Compound & Case & Functional & Remark & Result \\
\hline
clean (100) surface of MgO & C atom (bonded to 2 C and F) of intact adsorbed hexafluorobutadiene, at a coverage of 0.71/nm² & r2SCAN ΔSCF on r2SCAN+rVV10 geometries & not checked against measurements; at best metastable, as a reacted form is lower & core-level C 1s binding-energy shift relative to C bonded to 2 C and F in gaseous C₄F₆ -2.62 eV; initial-state part of the C 1s shift (relative to C bonded to 2 C and F in gaseous C4F6) -1.68 eV; final-state (screening) part of the C 1s shift (relative to C bonded to 2 C and F in gaseous C4F6) -0.94 eV \\
amorphous Al2O3 with 7.2 OH per nm² & C atom (bonded to 3 H and N; one of 4 alike) of intact adsorbed SiMe2(NMe2)2, coverage 0.90 per nm² & PBEsol ΔSCF on r2SCAN+rVV10 geometries & not checked against measurements; one small patch, and a learned potential made the glass; the surface is metastable, as it has a lower form & change in C 1s binding energy from that of C bonded to one N and 3 H in bis(dimethylamino)dimethylsilane vapour 0.12 eV \\
bare TiN(100) & C atom (bonded to N and 4 Ti of the surface) of reacted CF (split into C (on N and Ti) and F (on Ti)), coverage 0.86 per nm² & RPBE ΔSCF on r2SCAN+rVV10 geometries & not checked against measurements; other products may be lower & work-function-corrected C 1s binding energy shift vs. C with 4 bonded H neighbours in CH₄ vapour (Φ of the adsorbate-free surface added) -4.92 eV \\
gaseous propionic acid (EtCOOH) & C atom (bonded to 3 H and C), isolated molecule & CCSD(T) with a fixed core hole on r2SCAN+rVV10 geometries & - & C 1s core-level shift with respect to C bound to 4 H atoms in gaseous CH₄ 0.09 eV \\
(0001) face of ruthenium with 25% of its hcp hollows filled by oxygen in a 2×2 superstructure & C atom (in C6H8Ru; bonded to 2 H and 2 C; one of 2 alike) of reacted (benzene)(1,3-cyclohexadiene)ruthenium (split into C6H8Ru (on O and Ru) and C6H6 (with no bond to the surface)), at a coverage of 0.99/nm² & PBEsol ΔSCF on r2SCAN+rVV10 geometries & not checked against measurements; other products may be lower & core-level C 1s binding-energy shift (relative to C bonded to 2 H and 2 C in gaseous Ru(C6H6)(chd), after adding the adsorbate-free surface's work function) 0.35 eV \\
clean (101̄0) surface of AlN & C atom (bonded to 2 H, C and Al; one of 2 alike) of intact adsorbed AlEt3, at a coverage of 1.08/nm² & PBEsol ΔSCF on r2SCAN+rVV10 geometries & not checked against measurements; partly dissociated, with a bond stretched by over 18%; at best metastable, as a reacted form is lower & XPS chemical shift of C 1s with respect to C bound to 2 H, C and Al in gaseous triethylaluminium -0.79 eV \\
Si(100)-(2×1), with one H on each dimer atom & C atom (in C5H12CuNO; bonded to 2 H, N and C) of the adsorbed product of the step Si-H* + Cu(dmap)2 → Si-Cu(dmap)* + Hdmap (dmap = 1-dimethylamino-2-propoxo), coverage 0.85 per nm² & HSE06 ΔSCF on r2SCAN+rVV10 geometries & not checked against measurements; the product may have lower forms & C 1s core-level shift with respect to C bound to 4 H atoms in gaseous CH₄ -0.52 eV \\
bare amorphous InGaZnO4 & C atom (in C5HF6O2; bonded to 3 F and C; one of 2 alike) of reacted hexafluoroacetylacetone (enol) (split into C5HF6O2 (on In and Zn) and H (on O)), coverage 0.86 per nm² & HSE06 ΔSCF on r2SCAN+rVV10 geometries & not checked against measurements; one small patch, and a learned potential made the glass; other products may be lower; less sure, as electrons probably drifted into a level that the hole pulls down & C 1s core-level shift relative to C bonded to 3 F and C in gas-phase Hhfac, averaged over 2 such atoms -0.70 eV \\